Calculated properties

We ran optB86b-vdW on ScAgSe₂ [P3m1] (remark: doubtful: it includes the strain energy of another functional's geometry) and found that its E_form is -1.1 eV/atom.